amorphous SiO2 with 4.1 OH per nm², reaction [CH2O3S]H* + RuO4 → [CH2O3S]ORuO2(OH)* at a full inhibitor layer of methanesulfonic acid (bound by MeSO3H + OH* → CH3SO3* + H2O; 3.4 per nm²), 1.45 nm² cell, gas at 10 Pa
functional: transition-state theory on optB88-vdW//r²SCAN+rVV10
remark: not checked against measurements; an unconfirmed saddle; one patch of a glass that a learned potential made; the slab has a lower form; with estimated vibrations
log10 of the net turnover frequency in s⁻¹ at 150 °C, neglecting competing reactions: -9.9
log10 of the net turnover frequency in s⁻¹ at 250 °C, neglecting competing reactions: -8.0
log10 of the net turnover frequency in s⁻¹ at 350 °C, neglecting competing reactions: -6.7

Ru(0001) (clean surface), tricarbonyl(trimethylenemethane)ruthenium adsorbed on a full inhibitor layer of pivalic acid (bound by tBuCOOH → C5H9O2* + ½ H2; 3.8 per nm²), less one molecule per cell,, surface cell area 1.57 nm², p = 10 Pa
functional: transition-state theory on rev-vdW-DF2//r²SCAN+rVV10
remark: not checked against measurements; it binds more strongly between the inhibitors; with estimated vibrations
log10 of the equilibrium fractional coverage of the molecular (non-dissociated) precursor state at 250 °C, ignoring its reactions: -10.3

Cl-substituted anatase TiO₂(101), with 3.4 O/nm² of the initially bare surface replaced by 2 Cl per O, 1.16 nm² surface cell
functional: RPBE//r²SCAN+rVV10
vacuum-level shift ΔE_vac from the unmodified surface, with the slab-interior potential as reference: 1.23 eV

a-Al₂O₃ (7.2 OH/nm²), Cl atom (in Cl2Si; bonded to Si; one of 2 alike) of reacted SiCl2 (turned into Cl2HOSi (with OH from the slab, on Al)), adsorbed at an areal density of 0.90/nm²
functional: PBEsol ΔSCF on r²SCAN+rVV10 geometries
remark: its lab check passed, but had no case like this; one small patch, and a learned potential made the glass; the surface is metastable, as it has a lower form; other products may be lower
chlorine 2p3/2 ionisation energy referred to the adsorbate-free surface's vacuum level after calibration against a single measured line: 204.17 eV

OH adsorbed on bare amorphous InGaZnO4, coverage 0.86 per nm², intact
functional: rev-vdW-DF2//r²SCAN+rVV10
remark: not checked against measurements; the gap nearly closes, so it's sensitive to the cell and method; one small patch, and a learned potential made the glass
E_slab+ads − E_slab − E_ads,free: -2.06 eV

neutral Ar atom interacting with a neutral Y atom in vacuum, most stable electronic state found within the spin-unrestricted approach
functional: scalar-relativistic r²SCAN
twice the total spin projection (2S_z) at 1.2 Å: 3
twice the total spin projection (2S_z) at 1.3 Å: 1
twice the total spin projection (2S_z) at 1.4 Å: 1
twice the total spin projection (2S_z) at 1.5 Å: 1
twice the total spin projection (2S_z) at 1.6 Å: 1
twice the total spin projection (2S_z) at 1.8 Å: 1

N₂ adsorbate on a bare β-Ga₂O₃(010) slab, non-dissociative adsorption, θ = 0.73 nm⁻²
functional: r²SCAN+rVV10
remark: the surface is metastable, as it has a lower form
closest bonding distance of adsorbate N to surface Ga: 2.29 Å
largest N-N bond length change, adsorbed minus free molecule: -0.001 Å

the aqueous equilibrium [Zn(H2O)6]²⁺ + C3H6NO2⁻ ⇌ [Zn(C3H6NO2)(H2O)4]⁺ + 2 H2O, ligand, in any protonation state: β-alaninate
functional: ωB97M-V/C-PCM//B3LYP-D4 with no outer waters
remark: the same calculation in ωB97M-V/SMD missed its lab check
log10 of the stability constant at 25 °C: 16.6

TiCl₄ on the TiN(111) surface with a full monolayer of O substituting for the next N layer, non-dissociative adsorption, θ = 1.08 nm⁻²
functional: r²SCAN+rVV10
remark: not checked against measurements; an idealized termination
E_slab+ads − E_slab − E_ads,free: -0.45 eV

the aqueous cleavage of the B-F bond of [B(OH)F2-F]⁻ by acid hydrolysis with H3O⁺, 3 further explicit waters, etchant at 1 mol/L, dissociative path
functional: ωB97M-V/SMD//B3LYP-D4
remark: this method missed its lab check; rough, as its top isn't a saddle
ΔE‡_elec(gas) contribution to ΔG‡ (25 °C): -458.1 kJ mol⁻¹
continuum solvation correction ΔΔG_solv to the free-energy barrier at 25 °C: 478.1 kJ mol⁻¹
zero-point correction to the Gibbs free energy barrier at 25 °C: 3.0 kJ mol⁻¹
ΔH‡_thermal (25 °C, excl. ZPE): -0.4 kJ mol⁻¹
−TΔS contribution to ΔG‡ at 25 °C: 50.2 kJ mol⁻¹

loss of one H atom from adsorbed SiH₄ to the Mo(110) surface, leaving SiH₃* and H*, at a silicon precoverage of 10.7 atoms per nm², surface cell area 1.12 nm²
functional: harmonic transition-state theory on optB88-vdW//rev-vdW-DF2
remark: the same calculation in rev-vdW-DF2 missed its lab check on clean surfaces' barriers
log10(kf/s⁻¹) at 200 °C: 8.1
log10(kf/s⁻¹) at 300 °C: 8.6
log10(kf/s⁻¹) at 400 °C: 9.0
base-10 logarithm of the per-site reverse rate constant in s⁻¹ at 300 °C and unit coverages: 1.9
log10 of the probability of reaction per surface impingement from the gas at 300 °C: -2.6

Ga-doped monoclinic ZrO₂ (P21/c) with Ga on 6.25% of cation sites and charge-compensating vacancies on 1.56% of O sites, epitaxial constraint: polar phase (001), biaxial strain +2%, orientation of lowest energy for this phase, 1 SQS, Zr₃₀Ga₂O₆₃
functional: PBEsol
remark: not checked against measurements
mean static relative permittivity at constant strain: 20.3
out-of-plane static dielectric constant at constant strain, long and twofold axes lying in the film plane: 22.7
tr(ε∞)/3: 5.21
lowest eigenvalue of the clamped static dielectric tensor: 17.3
intermediate principal static dielectric constant at constant strain: 20.6
largest eigenvalue of the static dielectric tensor at fixed strain: 22.8

AlN with 16.7% cation-site Y doping in the layered-hexagonal (h-BN-type) phase, layers held planar, wz (0001) in-plane lattice, ε∥ = +1%, 1 SQS, Al₄₀Y₈N₄₈
functional: r²SCAN+rVV10
effective coordination number of Al: 3.5
average first-shell bond length of Al: 1.861 Å
effective coordination number of Y: 4.5
average first-shell bond length of Y: 2.178 Å
effective coordination number of N: 3.3
average first-shell bond length of N: 1.879 Å

the second transition state in the aqueous cleavage of the Si-O bond of Si(OSiH3)F2-OSiH3 (a cluster model of SiO2) by F⁻, 3 further explicit waters, etchant at 1 mol/L, associative path; at this point: Si-O forms
functional: ωB97M-V/SMD//B3LYP-D4
Si-O Wiberg bond order (bond to the leaving group): 0.65
IAO-derived charge of the silicon center: 1.97 e
IAO charge on the leaving O: -1.03 e
Wiberg bond order (WBO) of the forming silicon–oxygen bond: 0.09

pre-reaction complex of the gas-phase protolysis ZrCl₄ + CH₃OH → Zr(CH₃O)Cl₃ + HCl, S = 0
functional: ωB97X-D3(BJ)
H-Cl internuclear distance for the bond formed in going from reactants to products: 2.66 Å
bond order (Mayer) of the H–Cl bond formed on going from reactants to products: 0.00

clean Si(001)-2×1 with a single Ge atom at the nearest non-bonded equivalent surface site, reaction PH3(g) → PH2* + H* (dissociative adsorption) at the two atoms of one dimer (bare Si and bare Si), 2.36 nm² surface cell
functional: rev-vdW-DF2//r²SCAN+rVV10
remark: not checked against measurements; the adsorbed state is at another site
E_ads before reaction (negative = bound): -1.19 eV

elementary step NbCl₅* + * → NbCl₄* + Cl* on NbSi₂(101̄2) with Si termination
functional: optB88-vdW//rev-vdW-DF2
remark: the same calculation in rev-vdW-DF2 missed its lab check; the surface itself rearranges; it probably has a faster way to split
activation energy from the adsorbed reactant: 0.25 eV
ETS − E(gas-phase reactant): -2.19 eV

a-InGaZnO (In:Ga:Zn = 1:1:4), O atom (bonded to 1 Ga and 2 Zn at 1.80 to 1.96 Å), quenched, defect-free, sample ID 3
functional: r²SCAN with semicore states
remark: such values missed their lab check; a learned potential made the glass
NQCC C_Q for ¹⁷O: 5.09 MHz

Cl on O's site in amorphous In-Ga-Zn oxide (In:Ga:Zn = 1:2:1), mean over sites
functional: HSE06
remark: a learned potential made the glass; not checked against measurements; the sites that gave a value needn't be typical
reaction energy for filling the oxygen vacancy with ½Cl₂ (charge state 0 → +1, Fermi level at the CBM, negative if favorable): -1.88 eV
reaction energy for filling the oxygen vacancy with ½Cl₂ (charge state +2 → +1, Fermi level at the CBM, negative if favorable): -2.37 eV

wurtzite AlN (P6₃mc), germanium substituting for nitrogen, spin-polarized, total moment 1 μB at charge state 0 and 0 μB at charge state -1
functional: r2SCAN
remark: such values missed their lab check
relaxation energy in charge state 0, from the equilibrium geometry of charge state -1: 0.67 eV
HR factor, q = 0, starting at the q = -1 geometry: 14
effective mode energy in charge state 0, one-dimensional 0/-1 configuration coordinate: 40 meV
relaxation energy in charge state -1, from the equilibrium geometry of charge state 0: 0.70 eV
HR factor, q = -1, starting at the q = 0 geometry: 14
effective mode energy in charge state -1, one-dimensional 0/-1 configuration coordinate: 41 meV

gas-phase dissociation BBr3(OMe2) → BBr2(OMe2) + Br
functional: PBE0-D3(BJ)//ωB97X-D3(BJ)
remark: not checked against measurements
bond strength (BDE, 0 K): 3.99 eV

HfSi (Pnma), (001) surface, outer planes as cut: Si/Hf/Hf/Si at depths of 0.0/0.1/1.4/1.5 Å, axes: 6.9 × 3.8 × 5.2 Å
functional: optB88-vdW//rev-vdW-DF2
remark: not checked against measurements
work function: 4.27 eV

Si(111) covered by 1 ML F (one per top Si atom), etch step (*Si)3Si• + HF(g) → (*Si)3SiF + H(g) (the dangling bond taking F from HF), 1.15 nm² surface cell
functional: r²SCAN+rVV10
bond length of the newly formed Si–F bond in the product state: 1.60 Å

polar orthorhombic (Pca21) HfO2 with Lu on 3.12% of the cation sites and Nb on 3.12% of the cation sites, stress-free, one quasi-random Hf30LuNbO64 cell
functional: LDA
mean static relative permittivity at constant strain: 21.5
long-axis (a) static dielectric constant, strain-clamped: 19.4
static dielectric constant along b at fixed strain: 23.9
clamped static relative permittivity along the polar axis c: 21.2

monoclinic (P21/c) Hf0.5Zr0.5O2 with Co on 9.38% of the cation sites and compensating vacancies on 4.69% of the O sites, stress-free, one quasi-random Zr15Hf14Co3O61 cell
functional: LDA
remark: not checked against measurements; the gap is narrow, which makes responses unsure
tr(ε∞)/3: 5.34

O vacancy with added 2 H near the interface of HfO2/SiO2 on Si0.75Ge0.25(001) strained to Si, on the amorphous SiO₂ side, 0.1 Å from interface 1 between SiO₂ and the top (001) face of Si₀.₇₅Ge₀.₂₅
functional: HSE06
remark: one site in one model; the passivant doesn't stay bonded at the defect; its depth differs with its charge
total spin moment in charge state +2: 0.00 μB

Si–Si bond cleavage in the silicon cluster model SiH(SiH₃)₂-SiH₃ by HF and H₃O⁺ in aqueous solution, 1 M pre-complexed etchant, +3 explicit H2O, associative route
functional: PBE0-D3(BJ)/SMD//B3LYP-D4
remark: this method missed its lab check; the change with temperature is unreliable
common logarithm of the transition-state theory (TST) rate per bond per second with 1 molar pre-associated etchant at 80 °C: -11.4

free-standing HfO₂(111) (cubic P4̄3m parent phase, thickness of 5 cation layers), symmetry-restricted, without adsorbates
functional: r²SCAN+rVV10
remark: not checked against measurements; keeps its phase only while its symmetry is held
cation Bader charge averaged over cation layer 1 (layer 1 at the face with the higher vacuum level): 2.67 e
cation Bader charge averaged over cation layer 2 (layer 1 at the face with the higher vacuum level): 2.69 e
cation Bader charge averaged over cation layer 3 (layer 1 at the face with the higher vacuum level): 2.69 e
cation Bader charge averaged over cation layer 4 (layer 1 at the face with the higher vacuum level): 2.69 e
cation Bader charge averaged over cation layer 5 (layer 1 at the face with the higher vacuum level): 2.67 e

CO adsorbate on Ni(111)
functional: rev-vdW-DF2
change in zero-point energy upon adsorption: 0.05 eV
net Bader charge of the adsorbate: -0.38 e
adsorption-induced work function change at a coverage of one adsorbate per 0.85 nm²: 0.36 eV
upper end of the adsorbate's harmonic vibrational spectrum: 1764 cm-1

Ni(PF₃) on the Ni/Si-terminated (111) surface of NiSi
functional: rev-vdW-DF2
shortest interfacial Ni–Si bond, adsorbate Ni to surface Si: 2.25 Å
shortest bond from adsorbate Ni to surface Ni: 2.47 Å
intra-adsorbate Ni–P bond length: 2.07 Å
intra-adsorbate F–P bond length: 1.58 Å

Gd-for-Hf substitution at the (100)-plane 180° ferroelectric domain wall in o-phase (Pca2_1) Hf₀.₅Zr₀.₅O₂, with the tetragonal pattern reversed and the polar layers in register, cations ordered in planes that alternate along c, charge -1, defect at (0, 0, 0) of the non-polar parent's cell, one defect per 51 Å² of wall
functional: r²SCAN on r²SCAN+rVV10 geometries
remark: not checked against measurements; uncorrected for its images' field, which can attract the wall
defect–wall interaction energy, with attraction counted as positive: 0.177 eV
magnitude of the energy change of the defect from one domain to the other: 0.005 eV

α-Si₃N₄, palladium at an interstitial site, growth conditions chosen to minimise the dopant's formation energy, Pd chemical potential -0.28 eV referenced to the element
functional: r²SCAN with HSE06 band edges
remark: a lower state may be missing; not checked against measurements
formation energy for EF in the middle of the band gap: 3.02 eV